Simulation summary

Calculations on silver substituting for copper in CuAl7 [Fm-3m] (x_Ag = 25%) with DFT (PBEsol) (remark: doubtful: the k-mesh, or the interpolation on it, may be too coarse) yield a density of states within about 0.4 eV of the Fermi level of 0.365 states/eV per atom. With DFT (r2SCAN), we obtain for manganese substituting for nickel in Ti4NiC2 [Cmcm] (site fraction 1/6) a density of states within about 0.4 eV of the Fermi level of 0.542 states/eV per atom. With TM, we obtain for a neutral Ag vacancy (12-fold site) in ScAg8Zn4 [C2/m] (26-atom cell) a density of states within about 0.4 eV of the Fermi level of 0.436 states/eV per atom. Calculations on a neutral Sn-on-Se antisite in AgSn2TeSe3 [R-3m] (28-atom cell) with optPBE-vdW yield a density of states within about 0.4 eV of the Fermi level of 0.347 states/eV per atom. Calculations on Ti6CuNi [P4/mmm] with hybrid DFT (HSE06) yield a density of states within about 0.4 eV of the Fermi level of 0.814 states/eV per atom. Calculations on BaLaSiGe [Cmc2_1] with DFT (r2SCAN) yield a density of states within about 0.4 eV of the Fermi level of 0.649 states/eV per atom and an energy of mixing from BaLaSi2 and BaLaGe2 in the Cmcm structure of 7.611 meV/atom. With hybrid DFT (HSE06), we obtain for a neutral native carbon interstitial in Ge6C [R3m] (42 atoms/cell) a density of states within about 0.4 eV of the Fermi level of 0.044 states/eV per atom. Calculations on a neutral Zr-on-Pd antisite in ZrPdIn5 [P4/mmm] (28-atom cell) with HSE12s yield a density of states within about 0.4 eV of the Fermi level of 0.405 states/eV per atom. With DFT (PBEsol), we obtain for gold substituting for palladium (8-fold site) in Sr3LaPd4 [P4/mmm] (site fraction 1/16) a density of states within about 0.4 eV of the Fermi level of 0.396 states/eV per atom. Calculations on Sr substituting for Mo in Mo [Im-3m] (6.25% Sr) with DFT (PBEsol) yield a density of states within about 0.4 eV of the Fermi level of 0.640 states/eV per atom. With DFT (r2SCAN), we obtain for a neutral chlorine vacancy defect in Sr2CuO2Cl2 [I4/mmm] (35 atoms/cell) a density of states within about 0.4 eV of the Fermi level of 0.096 states/eV per atom. With hybrid DFT (HSE06), we obtain for vanadium substituting for zirconium in ordered Zr3In0.5Al0.5 [Pm-3] (site fraction 1/24) (remark: doubtful: the cells may be in different spin or electronic states, so their differences needn't come from the stated change) a density of states within about 0.4 eV of the Fermi level of 0.801 states/eV per atom.